Simulation summary

LaSBr (space group Pmmn), on the lattice of DySBr; r2SCAN+D3(BJ); computed Eg: 2.67 eV
Ga3In2As4Sb (space group Imm2); r2SCAN; heat of formation: -0.35 eV atom⁻¹